Simulation summary

r2SCAN+SOC predicts that the (311) face of Au-In compound AuIn2 (Fm-3m) (slab thickness = 11.8 Å) has a density of states within about 0.2 eV of the Fermi energy of 0.431 states/eV per atom. MS2 gives the (010) ordered Mg0.5Cd0.5S surface (Pmmn) (slab thickness = 7.9 Å) a CBM depth below vacuum of 3.90 eV. DFT-r2SCAN predicts that the (100) HgLi2SiSe4 surface (I-42m) (slab thickness = 14.3 Å) has a specific surface energy of 0.46 J m⁻². DFT-r2SCAN predicts that ordered Mg0.2Zn0.8Te (I-4m2) has a unit-cell parameter a of 4.362 Å and a unit cell dimension c of 31.08 Å. M06-SX predicts that Cl replacing Br (5-fold site) in sodium iron bromide Na2FeBr4 (Cmmm) (with 6.25% chlorine) (remark: doubtful: the run may have ended in a false, metastable or unconverged electronic or spin state) has a calculated widest gap in the density of states around E_F of 4.133 eV and a calculated E_gap (HOMO-LUMO) of 4.133 eV. DFT-r2SCAN predicts that Sn replacing Al (site 1 of 6) in Rh-Cu-Al compound RhCu3Al6 (P3m1) (1 out of 18) has an energy of substitution of 1.01 eV. DFT-PBEsol gives a free-standing 2D crystal of AlLiP2S6 an ionisation energy of 6.50 eV. DFT-r2SCAN gives the cobalt indium telluride CoIn2Te4 (C2) a magnetic moment per atom of 0.43 μB per atom. DFT (LDA) gives the (010) face of Ba-In compound Ba2In (Pnma) (slab thickness = 11.7 Å) a density of states within about 0.2 eV of the Fermi energy of 1.020 states/eV per atom. MACE-MPA-0 (machine-learned potential) gives vanadium replacing Hf in Hf-Fe-Al compound HfFe4Al (F-43m) (1 out of 4) an energy of substitution of 1.04 eV. DFT-PBEsol predicts that Pb replacing Ag (next to 3 Ag and 5 Te) in Ag2Te2Se (P-1) (1 out of 12) has an energy of substitution of 0.26 eV. DFT-r2SCAN predicts that the yttrium iron phosphide YFe4P12 (Im-3) has a formation energy from the elements of -0.54 eV atom⁻¹. r2SCAN+rVV10 gives Na2MnSnBr6 (R3) a calculated widest gap in the density of states around E_F of 2.465 eV and a calculated E_gap (HOMO-LUMO) of 2.465 eV. vdW-DF-cx predicts that the (100) surface of CaFePN (P4/nmm) (3.6 Å film) has a work function φ of 3.22 eV. r2SCAN+D3(BJ) gives a sheet of H2Cd2O3 (P-3m1) (1 layer) an energy of cleavage of 0.50 J m⁻². optB88-vdW predicts that ordered Hf0.25Zr0.5Ti0.25N (P-6m2) has a density of states within about 0.2 eV of the Fermi energy of 0.299 states/eV per atom. DFT-r2SCAN gives the Co-Pt-Sn compound CoPtSn8 (C222) a density of states within about 0.4 eV of the Fermi energy of 0.403 states/eV per atom. DFT-HSE06 gives a neutral B-on-Mn antisite in magnesium manganese iridium boride Mg2MnIr5B2 (P4/mbm) (supercell size: 40 atoms, reference: pure elements) (remark: not the ground state; doubtful: it includes the strain energy of another functional's geometry) a ΔE_f of 0.40 eV. DFT-r2SCAN predicts that a neutral Ga-site vacancy (site 1 of 4) in Ga4InNAs4 (R3m) (supercell size: 40 atoms, reference: pure elements) (remark: doubtful) has a ΔE_f of 3.36 eV. DFT-r2SCAN predicts that Mg replacing Co (12-fold site) in antiperovskite Co4N (with 3.12% magnesium) has a density of states within about 0.4 eV of the Fermi energy of 0.841 states/eV per atom, a spin polarisation in the vicinity of the Fermi level of -77.29 %, a net spin magnetization integrated over the cell of 51.35 μB and a maximum local spin moment of 2.110 μB. DFT-HSE06 predicts that a neutral Pd-on-In antisite in SrPd4In (F-43m) (24-atom cell) has a density of states within about 0.4 eV of the Fermi energy of 0.411 states/eV per atom. BLYP gives the Ti-In compound Ti4In (Immm) a density of states within about 0.2 eV of the Fermi energy of 1.293 states/eV per atom. DFT-PBEsol gives the yttrium manganese aluminum oxide YMn3Al4O12 (Im-3) (remark: not the ground state) a B_0 of 224 GPa. MEAM (force field) gives the (10-11) face of Co-Cu compound Co3Cu2 (R-3m) (slab thickness = 8.5 Å) a specific surface energy of 1.78 J m⁻².